When WVC2 (Amm2, No. 38) is calculated with DFT-r2SCAN, the V/N is 9.8 Å³ per atom.

We ran PBEsol+D3(BJ) on CsNa2BiBr6 (R3) (remark: doubtful: it includes the strain energy of another functional's geometry) and found that its enthalpy of formation is -1.52 eV per atom.